DFT results

Task: estimate the r2SCAN-D4/SMD//B3LYP-D4 result for acid hydrolysis of the Si–C bond in the low-k organosilicate cluster model Si(OH)3-CH3 by aqueous H3O⁺ (3 further explicit waters, etchant at 1 mol/L, dissociative path) (remark: this method missed its lab check; no saddle was found, so a constrained structure stands in for it; probably too high, as the hydronium must stay beside the bond).
Answer: G(TS2) − ΣG(isolated reactants) for the Si–O bond-forming step at 25 °C 132.8 kJ/mol